| Formula | System | Functional | Remark | Rigid-band blue shift of the absorption edge of the undoped host at the same electron density [eV] | Optical effective mass of the undoped host in the rigid-band approximation at the same electron concentration [m_e] | Unscreened plasmon energy of the undoped host at matched electron density in the rigid-band approximation (RBA) [eV] |
|---|---|---|---|---|---|---|
| heavily Hf-doped In2O3 (Ia-3) with 1.56% substitution on the In sublattice (4.8×10²⁰ cm⁻³) | uncharged dopants in a regular array, each next to 6 oxygen atoms, r2SCAN lattice as before doping, point symmetry 2 at the dopant, SOC ignored | LAK on r2SCAN geometries | the same calculation in HSE06 missed its lab check; another form is close in energy, and other methods may prefer it | 0.821 | 0.335 | 1.40 |